Computed values

InAsS4 (I-4) was studied in AFQMC, where its cohesive energy equals 3.277 eV atom⁻¹.

Within PBEsol, hexagonal strontium nickelate (P6_3/mmc) (-3% uniaxial strain parallel to [1-100]) is found to have an elastic strain energy of 5.593 meV/atom and a uniaxial stress (tension positive) of -5.188 GPa.